Compound & Case & Functional & Remark & min E_seg vs. interstitial solute in bulk Nb (E_seg < 0: segregation favored) [eV] \\
\hline
C at the Σ3 (111)[1-10] symmetric tilt grain boundary of bcc Nb & areal solute density 1/0.76 nm⁻² & RPBE & the same calculation in r2SCAN missed its lab check; a lower structure of the clean boundary exists & -0.50 \\